Simulation summary

Calculations on trigonal As1 In6 P3 Sb2 [P3m1, #156] (-1.5% uniaxial strain along [1-100], other dimensions held) with SG4 yield a calculated band gap of 0.0 eV.

Calculations on rhombohedral In1 Lu1 Se2 [R3m, #160] (+1% biaxial strain in the (0001) plane) with r2SCAN yield a calculated band gap of 0.8 eV.

Calculations on tetragonal Cu2 O2 Sc1 Se2 Y1 [P4mm, #99] with HSE06 yield a calculated band gap of 2.2 eV.

Calculations on monoclinic Si2 Y1 Zn2 [C2/m, #12] with LDA yield a calculated band gap of 0.0 eV.